Computed values

compound & symmetry & system & functional & DOS within ~0.2 eV of EF [states/eV per atom] \\
\hline
BaPd2Sb2(100) slab & No. 129 & d_slab = 7.1 Å & r²SCAN+SOC & 0.666 \\